Relaxed structures from a DFT study of the reaction Si-OH + CH3OH → Si-OCH3 + H2O of one molecule with one Si-OH bond in amorphous SiO2 with one OH group to six Si (modelled as Si36O75H6)

They can include metastable forms, forms that only their symmetry keeps from distorting, and reference structures, such as a clean host or a free molecule. Many lattices were held, and may come from another functional. Learned potentials proposed many of the starting structures, and made any amorphous part.

A cell of the film with the gas or its products, at a minimum along the reaction's path (1 C, 10 H, 76 O and 36 Si atoms), relaxed in r2SCAN+rVV10:
123
Lattice="12.0737 -0.1073 0.0112 -0.1102 12.2191 0.2477 0.0128 0.2441 11.6212" pbc="T T T"
Si 4.039 4.348 0.221
Si 11.945 3.379 0.343
O 10.487 4.048 0.27
O 5.614 4.063 0.318
O 7.642 2.428 0.569
Si 11.16 7.514 0.644
O 2.557 9.436 0.588
O 11.786 1.828 0.715
O 5.028 8.568 0.698
Si 7.222 0.887 0.827
O 5.609 0.744 0.915
Si 7.117 3.923 0.88
O 7.646 8.337 0.897
O 10.256 8.735 1.196
O 0.725 4.262 1.487
Si 3.85 9.283 1.535
O 3.355 4.135 1.662
O 3.145 0.677 1.83
H 0.007 5.915 1.859
O 11.703 6.703 1.949
Si 8.809 8.708 1.924
O 10.17 12.094 1.879
Si 4.629 0.067 2.009
Si 11.392 0.965 2.022
O 4.442 10.694 2.046
H 5.225 6.657 2.198
O 7.828 0.452 2.287
O 7.188 4.284 2.441
O 0.629 0.281 2.496
Si 1.99 3.992 2.502
O 8.447 10.161 2.499
O 3.377 8.398 2.79
Si 8.938 11.65 2.822
Si 2.024 0.924 2.964
O 8.845 7.618 3.124
O 10.864 1.952 3.191
O 1.865 2.525 3.156
H 6.654 6.486 3.234
C 5.565 6.569 3.231
H 0.441 7.838 3.157
O 5.171 0.429 3.48
O 1.829 5.098 3.637
O 4.936 5.41 3.777
H 5.279 7.475 3.771
O 0.873 8.483 3.753
Si 7.273 3.802 3.982
O 8.689 3.049 4.11
Si 2.435 8.383 4.111
O 2.407 0.214 4.349
O 6.107 2.755 4.315
O 9.443 11.671 4.365
Si 10.193 2.655 4.474
Si 9.418 7.639 4.642
H 4.889 5.503 4.741
Si 5.559 1.329 4.76
O 11.051 3.976 4.844
O 10.605 6.565 4.787
O 2.806 7.072 4.994
O 9.946 9.134 4.952
O 2.83 9.649 5.026
O 7.275 4.999 5.061
Si 2.149 5.611 5.144
Si 9.376 10.53 5.511
O 6.671 0.522 5.633
O 5.302 10.429 5.601
O 4.234 1.546 5.672
Si 11.236 5.361 5.659
O 8.241 7.317 5.697
Si 2.933 0.586 5.826
O 10.161 1.683 5.77
O 3.187 4.67 5.944
O 0.728 5.701 5.921
O 7.841 10.405 5.979
Si 7.283 6.125 6.211
Si 3.832 10.062 6.2
Si 6.497 11.202 6.365
O 1.749 1.418 6.533
O 5.806 6.739 6.513
H 2.892 4.074 6.645
O 10.242 10.879 6.837
H 0.036 10.501 6.935
O 3.28 11.452 6.852
O 10.488 5.314 7.091
O 4.102 8.823 7.211
Si 10.106 1.889 7.374
O 0.815 10.581 7.506
O 7.883 5.458 7.563
Si 5.227 7.739 7.671
O 11.635 2.174 7.844
O 9.178 3.148 7.772
Si 1.098 1.804 7.956
Si 9.274 4.749 7.992
O 6.307 11.124 7.991
O 9.472 0.575 8.086
O 6.547 8.541 8.197
Si 9.771 11.224 8.375
O 2.004 3.028 8.509
O 4.5 6.831 8.782
O 1.167 0.509 8.905
Si 6.994 9.939 8.878
O 8.589 10.237 8.856
Si 0.565 11.187 8.988
O 2.276 5.541 9.277
O 11.044 10.997 9.328
O 9.562 5.07 9.534
Si 2.059 4.017 9.78
Si 3.314 6.662 9.853
O 2.591 8.068 10.097
O 1.411 10.383 10.059
O 6.541 9.901 10.449
O 0.638 3.891 10.543
O 6.45 7.268 10.664
O 3.295 3.62 10.765
H 6.966 6.522 11.014
Si 1.725 9.114 10.964
Si 9.587 5.364 11.103
H 7.237 11.641 11.227
O 7.833 0.213 11.263
O 3.823 6.104 11.297
O 10.207 6.83 11.345
O 0.342 8.407 11.401
Si 6.415 8.634 11.505
O 8.069 5.236 11.692

A cell of the film with the gas or its products, at a minimum along the reaction's path (1 C, 10 H, 76 O and 36 Si atoms), relaxed in r2SCAN+rVV10:
123
Lattice="12.0737 -0.1073 0.0112 -0.1102 12.2191 0.2477 0.0128 0.2441 11.6212" pbc="T T T"
O 10.568 4.115 0.103
O 8.094 4.947 0.108
Si 11.969 3.385 0.345
Si 4.116 4.254 0.306
O 7.711 2.367 0.5
O 5.67 3.968 0.523
Si 11.131 7.537 0.701
O 5.024 8.611 0.727
O 2.516 9.37 0.685
O 11.708 1.868 0.786
O 7.712 8.546 0.836
Si 7.187 0.878 0.857
Si 7.221 3.851 0.933
O 5.565 0.877 0.967
O 10.289 8.777 1.312
O 0.692 4.274 1.533
Si 3.866 9.335 1.571
O 3.325 4.031 1.698
O 3.067 0.739 1.877
H -0.024 5.9 1.865
O 10.104 12.135 1.94
Si 4.569 0.152 2.014
O 6.322 6.439 1.982
O 11.688 6.693 1.978
Si 8.805 8.788 1.956
O 4.414 10.799 1.958
Si 11.307 1.018 2.095
H 4.313 6.406 2.262
O 7.766 0.486 2.35
Si 1.954 3.985 2.543
O 7.471 4.04 2.51
H 7.115 6.543 2.53
O 0.539 0.343 2.6
O 8.434 10.194 2.626
C 5.208 6.177 2.834
O 3.515 8.535 2.918
Si 8.886 11.701 2.906
Si 1.959 0.952 3.037
H 5.168 5.126 3.143
O 8.743 7.633 3.117
H 0.521 7.805 3.149
O 10.71 2.004 3.239
O 1.788 2.552 3.26
O 5.103 0.45 3.504
O 1.896 5.143 3.636
H 5.223 6.807 3.725
O 0.948 8.456 3.741
Si 7.322 3.757 4.084
Si 2.494 8.407 4.17
O 6.088 2.762 4.337
O 2.379 0.21 4.394
O 9.409 11.729 4.448
Si 10.242 2.683 4.621
O 8.691 3.1 4.59
Si 9.354 7.652 4.634
Si 5.52 1.335 4.783
O 11.134 4.016 4.839
O 10.548 6.582 4.756
O 7.044 5.127 4.889
O 9.892 9.146 4.942
O 2.896 7.065 4.998
Si 2.163 5.642 5.165
O 2.767 9.645 5.16
Si 9.346 10.537 5.548
O 6.637 0.52 5.638
Si 11.237 5.42 5.642
O 4.202 1.565 5.7
O 8.188 7.31 5.691
O 5.259 10.426 5.659
Si 2.91 0.595 5.868
O 10.39 1.703 5.899
O 0.721 5.824 5.89
O 3.135 4.644 5.965
O 7.809 10.405 6.005
Si 7.185 6.128 6.153
Si 3.801 10.074 6.3
Si 6.468 11.206 6.394
O 1.712 1.411 6.57
O 5.764 6.783 6.559
H 2.831 4.042 6.654
O 10.224 10.844 6.876
O 3.268 11.484 6.924
H 0.052 10.423 6.952
O 10.476 5.34 7.065
O 4.084 8.855 7.331
O 7.839 5.325 7.404
Si 10.217 1.897 7.502
O 0.834 10.491 7.52
Si 5.229 7.767 7.741
O 9.268 3.15 7.87
Si 1.16 1.749 8.047
Si 9.254 4.768 7.957
O 6.306 11.155 8.021
O 11.716 2.189 8.053
O 9.562 0.569 8.16
O 6.563 8.568 8.223
Si 9.799 11.202 8.425
O 2.146 2.915 8.585
O 1.227 0.41 8.93
O 4.542 6.846 8.867
Si 6.985 9.97 8.914
O 8.583 10.265 8.916
Si 0.608 11.096 9.006
O 2.392 5.438 9.344
O 11.085 10.92 9.351
O 9.462 5.243 9.477
Si 2.203 3.911 9.847
Si 3.383 6.59 9.944
O 1.477 10.284 10.059
O 2.588 7.944 10.24
O 6.474 9.929 10.459
O 0.796 3.773 10.625
O 6.517 7.31 10.701
O 3.451 3.518 10.812
Si 1.727 9.048 11.031
Si 9.571 5.429 11.063
H 6.819 6.533 11.198
H 7.11 11.552 11.309
O 3.931 6.009 11.366
O 10.137 6.901 11.399
O 0.303 8.41 11.433
Si 6.414 8.672 11.544
O 7.63 12.317 11.608

A cell of the film with the gas or its products, at a minimum along the reaction's path (1 C, 10 H, 76 O and 36 Si atoms), relaxed in r2SCAN+rVV10:
123
Lattice="12.0737 -0.1073 0.0112 -0.1102 12.2191 0.2477 0.0128 0.2441 11.6212" pbc="T T T"
Si 3.963 4.524 0.124
Si 11.864 3.551 0.207
O 5.515 4.109 0.173
O 10.389 4.194 0.173
O 7.614 2.57 0.515
Si 11.107 7.64 0.483
O 5.041 8.721 0.483
O 11.738 1.992 0.566
O 2.487 9.286 0.617
Si 7.35 0.991 0.735
Si 7.023 4.054 0.728
O 5.761 0.677 0.764
O 7.626 8.458 0.79
O 10.231 8.863 1.07
O 0.677 4.42 1.348
Si 3.882 9.301 1.427
O 3.342 4.49 1.622
O 3.326 0.955 1.71
H -0.031 6.055 1.704
O 11.706 6.859 1.782
Si 8.792 8.82 1.81
O 10.313 12.134 1.788
Si 4.71 0.13 1.859
Si 11.472 1.083 1.877
O 4.306 10.788 1.897
O 8.004 0.609 2.193
O 0.783 0.488 2.276
O 7.036 4.507 2.275
Si 1.938 4.227 2.378
O 8.462 10.283 2.389
O 3.668 8.38 2.736
Si 9.057 11.734 2.721
Si 2.147 1.155 2.795
H 0.616 8.001 2.889
O 1.916 2.746 3.006
O 8.808 7.712 2.994
O 10.919 2.024 3.079
O 5.325 0.433 3.32
O 1.719 5.317 3.529
O 1.068 8.645 3.468
O 8.88 3.483 3.825
Si 7.356 3.977 3.764
Si 2.591 8.493 3.955
O 6.364 2.749 4.078
O 2.522 0.443 4.18
Si 10.259 2.814 4.314
H 4.03 3.754 4.259
O 9.577 11.696 4.258
Si 9.411 7.671 4.497
Si 5.768 1.35 4.567
H 4.588 5.428 4.56
O 10.552 6.54 4.598
O 11.244 4.009 4.786
O 7.094 5.166 4.811
O 10.025 9.132 4.823
O 2.95 9.796 4.833
O 2.816 7.211 4.922
C 4.23 4.504 5.025
Si 2.057 5.802 5.05
O 6.883 0.572 5.449
Si 9.498 10.543 5.39
O 4.462 1.608 5.503
O 5.405 10.553 5.485
O 9.984 1.85 5.584
Si 11.235 5.435 5.557
O 8.252 7.364 5.574
Si 3.082 0.756 5.66
H 4.984 4.127 5.708
O 3.034 4.746 5.793
O 0.685 5.936 5.876
O 7.96 10.427 5.863
Si 7.229 6.204 6.045
Si 3.914 10.206 6.043
Si 6.64 11.271 6.23
O 1.955 1.622 6.4
O 5.8 6.877 6.395
O 10.385 10.885 6.705
O 3.332 11.59 6.673
H 0.262 10.336 6.907
O 10.443 5.364 6.957
O 4.137 8.983 7.072
Si 10.113 1.948 7.199
O 7.838 5.421 7.329
O 11.682 2.181 7.535
H 3.999 4.386 7.545
Si 5.241 7.887 7.544
O 0.978 10.401 7.555
O 9.226 3.183 7.747
Si 1.155 1.892 7.774
O 9.538 0.598 7.889
Si 9.232 4.797 7.862
O 6.445 11.255 7.854
O 6.576 8.672 8.059
H 4.682 3.165 8.171
O 4.686 4.132 8.185
Si 9.879 11.261 8.226
O 1.929 3.092 8.508
O 4.474 7.008 8.641
O 1.228 0.551 8.654
Si 7.087 10.044 8.741
O 8.694 10.275 8.708
Si 0.662 11.221 8.918
O 2.251 5.66 9.15
O 11.13 11.064 9.209
O 9.478 5.214 9.391
Si 1.967 4.162 9.695
Si 3.29 6.793 9.695
O 2.535 8.188 9.943
O 1.479 10.577 10.129
O 6.639 10.048 10.309
O 0.496 4.131 10.39
O 6.499 7.426 10.472
O 3.078 3.77 10.823
H 6.931 6.638 10.839
Si 1.697 9.184 10.888
Si 9.499 5.493 10.965
O 3.836 6.258 11.133
H 7.477 11.831 11.077
O 8.054 0.393 11.164
O 10.112 6.959 11.227
O 0.254 8.52 11.182
Si 6.45 8.771 11.34
O 7.969 5.352 11.521

A cell of the film after the reaction, with the volatile product taken out (1 C, 8 H, 75 O and 36 Si atoms), relaxed in r2SCAN+rVV10:
120
Lattice="12.0737 -0.1073 0.0112 -0.1102 12.2191 0.2477 0.0128 0.2441 11.6212" pbc="T T T"
O 5.536 4.175 0.145
O 10.417 4.195 0.136
Si 3.974 4.547 0.11
Si 11.886 3.541 0.19
O 11.744 1.983 0.548
O 7.601 2.581 0.487
Si 11.117 7.64 0.482
O 5.047 8.716 0.467
O 2.494 9.276 0.612
O 5.752 0.688 0.744
Si 7.341 1.002 0.717
Si 7.036 4.07 0.717
O 7.642 8.476 0.752
O 10.241 8.859 1.081
O 0.692 4.4 1.339
Si 3.892 9.296 1.417
O 3.349 4.449 1.6
O 3.313 0.939 1.698
H -0.02 6.041 1.686
Si 4.707 0.129 1.839
O 11.715 6.844 1.77
Si 8.787 8.836 1.793
O 10.306 12.141 1.778
Si 11.466 1.089 1.867
O 4.315 10.785 1.877
O 7.998 0.628 2.176
O 0.769 0.491 2.282
O 7.042 4.499 2.27
Si 1.951 4.207 2.375
O 8.452 10.301 2.362
O 3.693 8.375 2.726
Si 9.047 11.748 2.708
Si 2.144 1.14 2.795
H 0.642 7.956 2.885
O 1.928 2.732 3.016
O 8.76 7.736 2.981
O 10.9 2.046 3.052
O 5.332 0.429 3.294
O 1.739 5.309 3.511
O 1.093 8.59 3.475
Si 7.335 3.977 3.768
O 8.86 3.486 3.856
Si 2.622 8.455 3.952
O 6.336 2.755 4.08
O 2.523 0.409 4.169
O 9.563 11.699 4.247
Si 10.257 2.825 4.304
H 4.094 3.726 4.492
O 10.493 6.528 4.542
Si 9.379 7.683 4.475
Si 5.764 1.338 4.55
O 11.244 4.023 4.767
O 7.056 5.175 4.801
O 10.016 9.133 4.808
O 2.956 9.757 4.84
H 4.629 5.372 4.916
O 2.875 7.165 4.902
Si 2.042 5.795 5.043
C 4.186 4.452 5.3
O 6.893 0.562 5.416
Si 9.492 10.545 5.38
O 4.461 1.56 5.491
Si 11.212 5.462 5.514
O 5.398 10.542 5.486
O 10.016 1.85 5.573
O 8.234 7.374 5.567
Si 3.077 0.726 5.652
O 0.645 6.024 5.805
O 2.896 4.71 5.866
O 7.956 10.419 5.854
Si 7.22 6.209 6.033
Si 3.91 10.187 6.05
H 4.823 4.036 6.081
Si 6.637 11.269 6.215
O 1.943 1.594 6.379
O 5.799 6.88 6.409
O 10.38 10.888 6.695
O 3.316 11.564 6.674
O 10.43 5.394 6.923
H 0.262 10.343 6.921
O 4.135 8.976 7.095
Si 10.136 1.96 7.187
O 7.826 5.411 7.315
O 11.701 2.202 7.536
Si 5.246 7.887 7.56
O 0.975 10.413 7.571
O 9.244 3.196 7.725
Si 1.176 1.902 7.761
Si 9.237 4.81 7.839
O 6.443 11.264 7.839
O 9.55 0.615 7.876
O 6.582 8.677 8.06
Si 9.88 11.274 8.216
O 1.968 3.102 8.475
O 1.231 0.572 8.661
O 4.496 6.989 8.661
Si 7.087 10.059 8.729
O 8.692 10.294 8.703
Si 0.661 11.243 8.927
O 2.264 5.674 9.131
O 11.127 11.083 9.207
O 9.48 5.231 9.369
Si 1.991 4.168 9.66
Si 3.28 6.816 9.694
O 2.533 8.218 9.913
O 1.47 10.601 10.146
O 6.629 10.057 10.293
O 0.537 4.114 10.382
O 6.506 7.42 10.467
O 3.155 3.796 10.745
H 6.968 6.654 10.846
Si 9.52 5.5 10.945
Si 1.697 9.199 10.882
O 3.799 6.29 11.148
H 7.466 11.842 11.059
O 8.049 0.399 11.151
O 10.127 6.966 11.212
O 0.26 8.524 11.18
Si 6.453 8.777 11.32
O 7.998 5.361 11.52

A cell of the film after the reaction, with the volatile product taken out (1 C, 8 H, 75 O and 36 Si atoms), relaxed in r2SCAN+rVV10:
120
Lattice="12.0737 -0.1073 0.0112 -0.1102 12.2191 0.2477 0.0128 0.2441 11.6212" pbc="T T T"
Si 11.844 3.556 0.089
O 7.535 2.567 0.431
Si 11.084 7.639 0.418
O 5.016 8.715 0.406
O 11.709 2.002 0.46
Si 6.985 4.068 0.629
O 2.468 9.288 0.575
O 5.621 0.727 0.691
Si 7.219 0.996 0.66
O 7.611 8.475 0.719
O 10.221 8.882 0.988
O 0.664 4.417 1.221
O 10.272 0.003 1.415
Si 3.869 9.276 1.38
O 3.32 4.386 1.489
O 3.157 0.828 1.605
H 12.013 5.93 1.623
O 11.656 6.833 1.711
Si 8.783 8.843 1.732
Si 4.6 0.119 1.788
Si 11.345 1.139 1.78
O 4.314 10.753 1.864
O 7.849 0.598 2.125
O 0.603 0.487 2.249
O 6.965 4.517 2.175
Si 1.914 4.174 2.258
O 8.431 10.295 2.318
Si 8.954 11.775 2.636
Si 2.013 1.098 2.712
O 3.676 8.322 2.668
O 10.759 2.126 2.931
O 1.84 2.699 2.888
O 8.826 7.734 2.912
H 0.635 7.853 2.875
O 5.194 0.486 3.24
O 1.708 5.285 3.386
O 1.098 8.46 3.482
Si 7.203 4.03 3.696
O 8.72 3.52 3.842
Si 2.638 8.35 3.926
O 6.173 2.837 4.015
O 2.392 0.385 4.095
Si 10.149 2.882 4.217
O 9.512 11.766 4.162
Si 9.415 7.733 4.421
Si 5.616 1.414 4.487
O 11.142 4.085 4.642
O 10.599 6.656 4.56
O 6.912 5.256 4.695
O 9.966 9.217 4.751
O 2.947 9.671 4.8
Si 2.124 5.651 4.918
O 2.939 7.046 4.858
Si 9.446 10.63 5.315
O 6.742 0.646 5.373
O 4.298 1.638 5.4
O 5.361 10.562 5.438
O 9.971 1.893 5.487
O 2.986 4.43 5.488
Si 11.255 5.484 5.457
O 8.23 7.396 5.46
Si 2.96 0.735 5.563
O 0.737 5.872 5.736
O 7.912 10.539 5.801
Si 7.176 6.269 5.927
H 4.99 4.365 5.952
Si 3.874 10.195 5.992
Si 6.568 11.345 6.169
O 1.815 1.562 6.317
O 5.784 6.968 6.349
C 4.028 4.393 6.465
O 10.344 10.963 6.63
O 3.254 11.579 6.569
O 10.46 5.412 6.864
H 0.233 10.425 6.887
Si 10.062 1.998 7.103
H 3.912 3.483 7.052
H 3.985 5.262 7.121
O 4.104 9.028 7.085
O 7.817 5.454 7.181
O 11.62 2.209 7.49
Si 5.229 7.943 7.52
O 9.185 3.246 7.63
O 0.931 10.469 7.556
Si 1.093 1.919 7.707
Si 9.218 4.858 7.738
O 9.454 0.663 7.793
O 6.389 11.316 7.798
O 6.559 8.729 8.025
Si 9.827 11.337 8.149
O 1.89 3.163 8.347
O 4.476 7.024 8.611
O 8.654 10.344 8.64
O 1.193 0.626 8.66
Si 7.05 10.117 8.686
Si 0.607 11.297 8.911
O 2.229 5.722 9.043
O 11.067 11.17 9.154
O 9.427 5.279 9.274
Si 1.939 4.209 9.554
Si 3.248 6.856 9.636
O 2.518 8.265 9.859
O 1.392 10.629 10.133
O 0.49 4.138 10.278
O 6.61 10.089 10.259
O 6.496 7.447 10.404
O 3.119 3.811 10.609
H 6.937 6.67 10.786
Si 1.665 9.22 10.845
Si 9.475 5.517 10.856
H 7.334 11.803 11.028
O 7.906 0.379 11.094
O 3.748 6.297 11.083
O 10.084 6.979 11.143
O 0.248 8.498 11.128
Si 6.433 8.793 11.273
O 7.958 5.353 11.437
O 5.512 4.418 11.639
Si 3.949 4.782 11.625
O 10.386 4.446 11.652

A cell of the film with the gas or its products, at a minimum along the reaction's path (1 C, 10 H, 76 O and 36 Si atoms), relaxed in r2SCAN+rVV10:
123
Lattice="11.9688 -0.2539 -0.1469 -0.2523 11.9555 0.0988 -0.1467 0.0987 11.6706" pbc="T T T"
Si 11.251 1.65 -0.053
O 3.92 5.644 -0.002
O 10.852 9.998 0.012
O 3.43 0.892 0.067
O 7.702 3.222 0.105
O 5.089 3.358 0.26
Si 7.966 4.823 0.338
O 0.87 1.677 0.354
Si -0.093 4.727 0.378
Si 4.959 9.188 0.357
O 6.526 5.518 0.601
O 4.82 10.8 0.682
Si 5.047 4.873 0.842
O 10.54 1.202 1.324
O 8.819 8.851 1.302
O 8.966 5.146 1.575
O 5.369 8.407 1.701
O 11.533 4.362 1.82
H 5.63 0.137 2.276
H 6.11 8.686 2.257
O 4.681 4.852 2.39
Si 10.826 0.214 2.573
O 5.42 1.011 2.635
Si 10.101 4.599 2.568
O 9.477 11.004 2.66
O 0.065 11.736 2.715
Si 9.073 9.446 2.788
O 2.858 0.357 2.914
O 9.495 3.257 3.246
Si 4.112 1.163 3.579
H 10.252 7.664 3.587
O 10.22 8.634 3.578
O 7.643 9.453 3.586
Si 1.371 11.463 3.616
O 3.822 2.74 3.776
O 10.476 5.63 3.787
O 1.72 9.866 3.814
Si 4.52 4.211 3.854
O 10.643 1.048 3.982
Si 10.098 2.478 4.531
O 5.993 4.15 4.506
O 3.543 5.227 4.642
O 1.31 0.093 4.994
Si 11.403 5.112 5.049
O 0.983 5.65 4.953
O 4.066 9.765 4.954
O 4.336 0.489 5.054
Si 2.543 9.239 5.09
Si 7.542 10.087 5.097
H 9.214 11.674 5.112
O 11.217 3.489 5.153
O 6.286 11.085 5.2
O 2.567 7.644 5.287
H 6.178 3.778 5.381
Si 2.454 6.037 5.476
O 8.895 10.855 5.513
O 9.005 2.194 5.696
Si 4.745 11.058 5.66
O 7.359 8.879 6.147
O 10.912 5.936 6.346
O 1.891 9.93 6.435
Si 1.003 11.303 6.516
O 11.463 10.614 6.666
O 2.663 5.596 7.043
Si 8.538 2.857 7.109
O 6.931 3.105 7.062
O 8.433 6.719 7.133
O 9.245 4.266 7.337
O 4.521 10.881 7.251
Si 9.719 5.788 7.431
Si 8.184 8.295 7.397
O 1.782 0.408 7.512
O 1.824 3.11 7.473
O 9.655 8.941 7.534
O 4.415 3.65 7.581
Si 2.926 4.228 7.9
Si 10.536 10.215 7.914
O 5.427 1.235 8
O 11.592 1.556 8.04
Si 5.699 2.804 8.084
H 6.117 5.994 8.083
H 3.978 7.021 8.099
Si 1.251 1.776 8.197
H 2.187 9.185 8.262
O 9.624 11.479 8.333
O 8.963 1.921 8.357
Si 5.041 11.658 8.56
O 4.642 7.348 8.723
Si 10.232 1.001 8.759
O 7.375 8.566 8.757
O 10.32 6.153 8.877
C 5.57 6.298 8.987
O 6.466 11.034 9.005
O 2.499 9.324 9.165
O 11.497 9.864 9.16
H 5.08 5.424 9.419
O 2.807 4.526 9.48
O 6.131 3.194 9.587
O 1.843 1.785 9.691
H 6.282 6.677 9.716
Si 6.975 9.726 9.805
O 4.082 11.613 9.863
O 1.99 6.876 10.157
O 10.493 0.943 10.356
Si 9.872 6.395 10.404
Si 2.227 8.44 10.478
O 8.521 5.541 10.689
O 9.583 7.94 10.695
O 8.277 10.179 10.66
Si 2.476 5.473 10.752
O 5.891 9.134 10.83
Si 0.023 10.218 10.841
O 1.012 11.466 11.012
Si 1.802 1.007 11.105
Si 6.161 2.744 11.148
O 10.922 3.317 11.248
O 0.841 8.891 11.209
Si 4.614 0.194 11.276
O 5.932 1.152 11.271
O 11.087 5.935 11.351
O 3.403 8.7 11.543
Si 9.307 9.292 11.523
O 1.328 4.79 11.687

A cell of the film with the gas or its products, at a minimum along the reaction's path (1 C, 10 H, 76 O and 36 Si atoms), relaxed in r2SCAN+rVV10:
123
Lattice="11.9688 -0.2539 -0.1469 -0.2523 11.9555 0.0988 -0.1467 0.0987 11.6706" pbc="T T T"
Si 11.278 1.599 -0.002
O 3.954 5.566 0.023
O 3.461 0.839 0.12
O 7.743 3.175 0.122
O 1.512 4.641 0.059
O 10.843 9.96 0.051
Si 8 4.78 0.322
O 0.893 1.615 0.423
O 5.135 3.288 0.379
Si -0.055 4.677 0.412
Si 4.96 9.135 0.408
O 6.558 5.482 0.554
O 4.858 10.751 0.705
Si 5.092 4.834 0.876
O 10.551 1.153 1.37
O 8.829 8.806 1.367
O 8.984 5.115 1.569
O 5.432 8.367 1.737
O 11.545 4.326 1.851
H 5.62 0.028 2.306
H 6.173 8.659 2.287
O 4.778 4.872 2.436
Si 10.83 0.177 2.629
O 5.434 0.917 2.641
Si 10.103 4.564 2.578
O 9.483 10.962 2.722
O 0.068 11.697 2.789
Si 9.092 9.402 2.853
O 2.852 0.345 2.962
O 9.492 3.226 3.264
Si 4.138 1.13 3.59
H 10.276 7.617 3.627
O 10.246 8.588 3.63
O 7.668 9.394 3.664
Si 1.384 11.434 3.678
O 3.896 2.716 3.758
O 10.452 5.606 3.796
Si 4.566 4.199 3.881
O 1.748 9.839 3.862
O 10.635 1.021 4.03
Si 10.09 2.46 4.561
O 6.017 4.156 4.583
O 3.539 5.183 4.642
O 0.969 5.632 4.894
Si 11.4 5.095 5.045
O 4.078 9.719 5.028
O 1.329 0.041 5.067
O 4.359 0.463 5.069
Si 2.553 9.183 5.136
O 11.212 3.475 5.169
Si 7.558 10.047 5.166
O 6.298 11.041 5.246
H 9.232 11.633 5.174
O 2.565 7.587 5.291
H 6.177 3.812 5.473
Si 2.434 5.974 5.472
O 8.908 10.82 5.582
O 9.005 2.188 5.737
Si 4.754 11.035 5.694
O 7.367 8.856 6.239
O 10.929 5.928 6.345
O 1.894 9.851 6.491
Si 1.005 11.224 6.575
O 11.459 10.531 6.704
H 5.255 7.053 6.918
O 2.565 5.474 7.019
O 6.978 3.139 7.15
Si 8.575 2.843 7.167
O 8.449 6.661 7.17
O 4.524 10.903 7.289
O 9.333 4.226 7.403
O 1.892 2.989 7.511
Si 9.765 5.76 7.458
Si 8.19 8.228 7.468
O 1.781 0.299 7.597
O 4.446 3.633 7.602
H 3.65 7.486 7.564
O 9.642 8.897 7.647
C 4.712 7.447 7.79
Si 2.94 4.174 7.92
H 5.045 8.467 7.991
Si 10.546 10.172 7.974
O 5.532 1.229 8.065
O 11.619 1.502 8.082
Si 5.729 2.819 8.146
Si 1.281 1.694 8.254
O 8.992 1.884 8.401
H 2.218 9.165 8.387
O 9.639 11.439 8.389
Si 5.089 11.652 8.597
Si 10.259 0.962 8.806
O 7.352 8.424 8.839
O 10.374 6.165 8.891
O 4.851 6.598 8.928
O 6.484 10.934 9.012
O 11.534 9.845 9.208
H 5.711 6.778 9.335
O 2.596 9.256 9.272
O 2.784 4.449 9.501
O 6.094 3.217 9.663
O 1.848 1.702 9.756
Si 6.964 9.638 9.849
O 4.123 11.601 9.893
O 2.018 6.823 10.212
O 10.524 0.893 10.403
Si 9.915 6.352 10.424
Si 2.231 8.377 10.571
O 8.566 5.482 10.671
O 8.247 10.089 10.722
Si 2.514 5.406 10.771
O 9.604 7.885 10.761
O 5.825 9.05 10.818
Si 0.029 10.171 10.9
O 1.044 11.391 11.114
Si 1.824 0.942 11.176
Si 6.181 2.71 11.204
Si 4.649 0.159 11.314
O 5.97 1.113 11.299
O 10.959 3.263 11.289
O 0.821 8.823 11.252
O 11.125 5.879 11.367
Si 9.309 9.232 11.583
O 3.383 8.639 11.668
